the Ta-W-Ru compound Ta4WRu [P4/mmm] was studied in optB88-vdW, where its density of states within about 0.2 eV of the Fermi level equals 0.502 states/eV per atom.
the Y-Ru-Mg compound Y2RuMg [P4/mmm] was studied in hybrid DFT (HSE06), where its density of states within about 0.2 eV of the Fermi level equals 0.418 states/eV per atom, its mean Fermi velocity equals 4.362 10⁵ m/s, its shear modulus (Hill average) equals 32.50 GPa, its Young's modulus (Hill average) equals 82.02 GPa, its elastic constant C11 equals 150.2 GPa and its elastic constant C12 equals 23.79 GPa.
the Ba-Cd-Sn compound BaCdSn [P63mc] was studied in WC, where its density of states within about 0.2 eV of the Fermi level equals 0.079 states/eV per atom, its shear modulus (Hill average) equals 24.76 GPa, its Young's modulus (Hill average) equals 61.45 GPa, its elastic constant C11 equals 88.10 GPa, its elastic constant C12 equals 34.87 GPa and its elastic constant C13 equals 30.14 GPa.
the Mg-Pt-Sn compound Mg2PtSn [P63/mmc] was studied in DFT (PBEsol), where its density of states within about 0.2 eV of the Fermi level equals 0.223 states/eV per atom, its shear modulus (Hill average) equals 40.20 GPa, its Young's modulus (Hill average) equals 105.2 GPa, its elastic constant C11 equals 170.4 GPa, its elastic constant C12 equals 114.3 GPa and its elastic constant C13 equals 25.47 GPa.